DFT results

According to r2SCAN+U, Fe2AlVO6 [R3] has a formation energy of -2.30 eV atom⁻¹.
According to r2SCAN+rVV10, PtSnF7 [C2] has a formation energy of -2.04 eV atom⁻¹.
According to r2SCAN, FeAl2Ge [P63/mmc] has a formation energy of -0.07 eV atom⁻¹.
At the r2SCAN level, LaPd2VO6 [P-1] shows a formation energy of -2.09 eV atom⁻¹.
At the r2SCAN+rVV10 level, Bi2PoTe2 [C2/m] shows a formation energy of -0.24 eV atom⁻¹.
At the r2SCAN level, Sc12Co7B16 [P6/mmm] shows a formation energy of -0.63 eV atom⁻¹.
According to r2SCAN, Hg3Ti6N5 [P63/mmc] has a formation energy of -1.40 eV atom⁻¹.
At the r2SCAN+U level, CuNiHfO4 [P1] shows a formation energy of -2.14 eV atom⁻¹.
According to r2SCAN, Mg2Sb2O7 [Fd-3m] (spin-unpolarized) has a formation energy of -2.00 eV atom⁻¹.
At the r2SCAN+rVV10 level, Tl2Sb4S [P-3m1] shows a formation energy of -0.15 eV atom⁻¹.
At the r2SCAN+rVV10 level, Mg2NiP2 [I-42d] shows a formation energy of -0.41 eV atom⁻¹.
At the r2SCAN+rVV10 level, BiNb2O7 [Cc] shows a formation energy of -2.39 eV atom⁻¹.
At the HSE06 level, CaRu2O6 [P-31m] shows a formation energy of -1.49 eV atom⁻¹.
At the r2SCAN level, MgOs2O6 [C2/m] shows a formation energy of -1.53 eV atom⁻¹.
According to r2SCAN, Cu2Be2O5 [Pm] has a formation energy of -1.61 eV atom⁻¹.
According to HSE06+D3, MgMoF8 [P2/c] has a formation energy of -2.82 eV atom⁻¹.